Computed values

C15 CaRh2 (at 7.5 GPa) was studied in GGA-PBE, where its lowest optical phonon at the zone centre (negative if imaginary) equals 90.26 cm⁻¹. Cr2MoO9 (Cmmm) was studied in PET-MAD-S 1.6 (machine-learned potential), where its bulk modulus equals 174 GPa.